First-principles data

Calculations on Mg$_{3}$Ga$_{4}$Se$_{9}$ (space group P$\bar{3}$m1) with r2SCAN+rVV10 yield an average electron effective mass of 0.16 m_e.